DFT results

MN15-L gives cubic SeF6 (selenium hexafluoride) (Im-3m, #229) (at p = 6 GPa) a conduction-band effective mass of 0.65 m0. r²SCAN gives tetragonal Ag2LiSbTe4 (I-42m, #121) (remark: doubtful: the gap is so narrow that the bands may be inverted) a conduction-band effective mass of 0.06 m0. LDA gives WMo3Se8 (P-6m2) (-3% biaxial strain in the (0001) plane) a conduction-band effective mass of 0.44 m0. AM05 gives monoclinic FePTe (P2_1/c, #14) a conduction-band effective mass of 1.13 m0. SCAN predicts that monoclinic GaAlBP3 (Cm, #8) (at the lattice parameters of GaAlBAs3) (remark: doubtful) has a conduction-band effective mass of 0.31 m0. PBEsol gives orthorhombic CaLaAuSSe2 (Cmcm, #63) a conduction-band effective mass of 0.21 m0. MS0 predicts that Cs2ScCl5 (P4/mmm) (remark: doubtful) has a conduction-band effective mass of 2.79 m0. SCAN predicts that trigonal Hf3Si5C8 (P3m1, #156) (remark: doubtful: the smearing may have much effect on the result) has a conduction-band effective mass of 0.86 m0. r²SCAN gives monoclinic Mg2SnO4 (magnesium orthostannate) (C2/m, #12) a conduction-band effective mass of 0.32 m0. HSE06 predicts that Pb2AlNbO6 (Fm-3m) has a conduction-band effective mass of 0.58 m0. r²SCAN gives hexagonal MgMoN2 (P6_3/mmc, #194) (+1% uniaxial deformation along [11-20], cell otherwise fixed) a conduction-band effective mass of 0.60 m0. r²SCAN gives rhombohedral sulphur (R-3, #148) (+2.25% (0001) biaxial strain) a conduction-band effective mass of 1.33 m0.